Simulation summary

DD-r2SCAN gives the gallium-vacancy pair (Ga_Zn–v_In) in InGaZnO₄ in P2/m, no. 10 (with an ordered cation distribution, In sublattice site surrounded by 6 O at 2.19 Å on average, net spin moment 2 μB when the charge is +2 and 1 μB when it is +1) (remark: the same atoms are lower as another defect; such values missed their lab check) a vertical emission energy if radiative (electron capture at charge +2) of 1.52 eV, a vertical photoionization energy (electron release from charge +1) of 3.97 eV, a vertical emission energy if radiative (hole capture at charge +1) of 0.11 eV and a vertical photoionization energy (hole release from charge +2) of 2.56 eV.
DFT-r2SCAN gives the boron-vacancy pair (B_Ge–v_Ge) in zincblende SiGe in F4̄3m, no. 216 (ordered alloy, total magnetic moment 0 μB for q = -1 and 1 μB for q = -2, metastable configuration for q = -1) (remark: the same atoms are lower as another defect; the spin is unsure; the pair isn't bound at some charges; such energies were too low in their lab check) a vertical emission energy if radiative (electron capture at charge -1) of 0.21 eV, a vertical photoionization energy (electron release from charge -2) of 0.45 eV, a vertical emission energy if radiative (hole capture at charge -2) of 0.32 eV and a vertical photoionization energy (hole release from charge -1) of 0.57 eV.
HISS predicts that the magnesium-magnesium pair (Mg_Si–Mg_Si) in 4H-SiC in P6₃mc, no. 186 (one Si(h) and one Si(k) site, total magnetic moment 3 μB in charge state -1 and 2 μB in charge state -2, metastable configuration for charge -2) (remark: the spin is unsure; the pair isn't bound at some charges; such values missed their lab check) has a vertical emission energy if radiative (electron capture at charge -1) of 1.80 eV, a vertical photoionization energy (electron release from charge -2) of 2.78 eV, a vertical emission energy if radiative (hole capture at charge -2) of 0.90 eV and a vertical photoionization energy (hole release from charge -1) of 1.89 eV.
DD-r2SCAN gives scandium incorporated on the cerium sublattice (Sc_Ce) in cubic CeO₂ (net magnetization 1 μB (q = 0), 0 μB (q = -1)) (remark: such values missed their lab check) a vertical emission energy if radiative (electron capture at charge 0) of 1.30 eV and a vertical photoionization energy (hole release from charge 0) of 2.30 eV.
DFT-HSE06 predicts that C on Si's site next to C on Si's site in beta-Si3N4 in P63/m (net spin 0 μB at charge -2 and 1 μB at charge -3, in a metastable form at charge -2) (remark: it has rearranged away from the named sites; one charge is never the lowest (negative U); such energies were too low in their lab check) has a vertical emission energy if radiative (electron capture at charge -2) of 0.19 eV, a vertical photoionization energy (electron release from charge -3) of 3.89 eV, a vertical emission energy if radiative (hole capture at charge -3) of 1.88 eV and a vertical photoionization energy (hole release from charge -2) of 5.58 eV.
DFT-HSE06 gives the calcium-fluorine pair (Ca_Hf–Fᵢ) in monoclinic HfO₂ in P2₁/c, no. 14 (total spin moment of 1 μB in the -2 charge state and 0 μB in the -3 charge state, with a metastable structure in the -3 charge state) (remark: one charge is never the lowest (negative U); the host also self-traps holes; such energies were too low in their lab check) a vertical emission energy if radiative (hole capture at charge -3) of 0.81 eV and a vertical photoionization energy (hole release from charge -2) of 4.17 eV.
DFT-r2SCAN gives iridium incorporated on the germanium sublattice (Ir_Ge) in argutite (GeO₂) (net magnetization 2 μB (q = +1), 1 μB (q = 0)) (remark: such energies were too low in their lab check) a vertical emission energy if radiative (electron capture at charge +1) of 0.99 eV, a vertical photoionization energy (electron release from charge 0) of 2.31 eV, a vertical emission energy if radiative (hole capture at charge 0) of 0.19 eV and a vertical photoionization energy (hole release from charge +1) of 1.51 eV.
DD-r2SCAN gives vanadium incorporated on the gallium sublattice in beta-Ga₂O₃ in C2/m, no. 12 (4-fold O-coordinated Ga site, mean distance 1.84 Å, total magnetic moment 0 μB for q = +2 and 1 μB for q = +1, metastable configuration for q = +1) (remark: the host also self-traps holes; such values missed their lab check) a vertical emission energy if radiative (hole capture at charge +1) of 0.99 eV and a vertical photoionization energy (hole release from charge +2) of 3.77 eV.
DFT-r2SCAN predicts that the scandium-fluorine pair (Sc_Ga–Fᵢ) in GaN (net magnetization 1 μB (q = 0), 0 μB (q = -1)) (remark: one charge is never the lowest (negative U); such energies were too low in their lab check) has a vertical emission energy if radiative (electron capture at charge 0) of 0.46 eV and a vertical photoionization energy (hole release from charge 0) of 1.90 eV.
HISS predicts that the magnesium-vacancy pair (Mg_Al–v_O) in sapphire (Al₂O₃) (net magnetization 0 μB (q = +1), 1 μB (q = 0)) (remark: such values missed their lab check) has a vertical emission energy if radiative (electron capture at charge +1) of 3.16 eV, a vertical photoionization energy (electron release from charge 0) of 6.50 eV, a vertical emission energy if radiative (hole capture at charge 0) of 2.95 eV and a vertical photoionization energy (hole release from charge +1) of 6.28 eV.
DFT-r2SCAN predicts that the tin-fluorine pair (Sn_Si–Fᵢ) in Si (total spin moment of 1 μB in the 0 charge state and 0 μB in the -1 charge state, with a metastable structure in the 0 charge state) (remark: one charge is never the lowest (negative U); such energies were too low in their lab check) has a vertical emission energy if radiative (electron capture at charge 0) of 0.53 eV and a vertical photoionization energy (hole release from charge 0) of 0.25 eV.
DD-r2SCAN predicts that platinum incorporated on the zirconium sublattice (Pt_Zr) in m-ZrO₂ (net magnetization 2 μB (q = +2), 1 μB (q = +1)) (remark: the same atoms are lower as another defect; such values missed their lab check) has a vertical emission energy if radiative (electron capture at charge +2) of 4.55 eV.
DFT-r2SCAN predicts that Ni on La's site in hexagonal La2O3 in P-3m1 (net spin 5 μB at charge +2 and 4 μB at charge +1) (remark: the same atoms are lower as another defect; the spin is unsure; such energies were too low in their lab check) has a vertical emission energy if radiative (electron capture at charge +2) of 3.63 eV.
DD-r2SCAN predicts that Re on Mg's site in MgO in Fm-3m (net spin 3 μB at charge +2 and 2 μB at charge +1) (remark: such values missed their lab check) has a vertical emission energy if radiative (electron capture at charge +2) of 2.61 eV, a vertical photoionization energy (electron release from charge +1) of 5.19 eV, a vertical emission energy if radiative (hole capture at charge +1) of 3.43 eV and a vertical photoionization energy (hole release from charge +2) of 6.01 eV.
DD-r2SCAN gives the aluminum-indium pair (Al_Ge–In_Ge) in Ge (net magnetization 1 μB (q = -1), 0 μB (q = -2)) (remark: the pair isn't bound at some charges; such values missed their lab check) a vertical emission energy if radiative (electron capture at charge -1) of 0.14 eV, a vertical photoionization energy (electron release from charge -2) of 0.40 eV, a vertical emission energy if radiative (hole capture at charge -2) of 0.30 eV and a vertical photoionization energy (hole release from charge -1) of 0.56 eV.
DFT-HSE06 gives Na on Al's site in wurtzite AlN in P63mc (net spin 1 μB at charge -1 and 0 μB at charge -2) (remark: such energies were too low in their lab check) a vertical emission energy if radiative (electron capture at charge -1) of 2.96 eV, a vertical photoionization energy (electron release from charge -2) of 4.40 eV, a vertical emission energy if radiative (hole capture at charge -2) of 1.20 eV and a vertical photoionization energy (hole release from charge -1) of 2.64 eV.